β-Si₃N₄(0001) with NH₂ and NH coverages of 6.0 and 6.0 nm⁻², band of the symmetric C-H stretch of CH3 bonded to N (one mode per cell) at the reacting site after the step N-H* + SiMe2(NMe2)2 → N-SiMe(NMe2)2* + CH4, lateral cell size 1.5 nm² by rev-vdW-DF2 (remark: the product may have lower forms) => mean bond distance of the stretching bonds 1.111 Å
α-cristobalite SiO2(101) with 4.9 single silanols per nm², band of the symmetric Si-O stretch of O bonded to two Si (mixed with the motion of the slab's own bonds; skeletal bend at Si bonded to C and three O; one mode per cell) at the reacting site after the step O-H* + SiPh(OMe)3 → O-SiPh(OMe)2* + MeOH, 1.6 nm² cell by rev-vdW-DF2 (remark: the product may have lower forms) => mean bond distance of the stretching bonds 1.626 Å
α-Al₂O₃(0001) (hydroxylated, bridging OH: 15.3 nm⁻²), band of the C-C stretch of CH bonded to two C and Hf (mixed with the bend of CH bonded to two C and Hf; the highest in wavenumber of 4 such; one mode per cell) at the reacting site after the step O-H* + Hf(MeCp)2Me(OMe) → O-Hf(MeCp)2(OMe)* + CH4, lateral cell size 1.4 nm² by rev-vdW-DF2 (remark: the product may have lower forms) => mean bond distance of the stretching bonds 1.419 Å
hydroxylated m-HfO₂(1̄11) (2.3 terminal OH and 2.3 μ-OH per nm²), band of the antisymmetric Hf-O stretch of O bonded to three Hf (mixed with the skeletal bend at Hf bonded to Cl and six O; one mode per cell) at the reacting site after the step O-H* + HfCl4 → O-HfCl3* + HCl, lateral cell size 1.3 nm² by DFT-PBEsol (remark: the product may have lower forms) => mean bond distance of the stretching bonds 2.021 Å
clean 2×1-reconstructed Si(001) surface, band of the symmetric Si-Cl stretch of Cl bonded to Si (one mode per cell) at the reacting site after the step SiH2Cl2(g) → SiHCl2* + H* (at neighbouring atoms of two dimers in one row (bare Ge and bare Ge)), lateral cell size 2.4 nm² by DFT-PBEsol (remark: the product may have lower forms) => mean bond distance of the stretching bonds 2.059 Å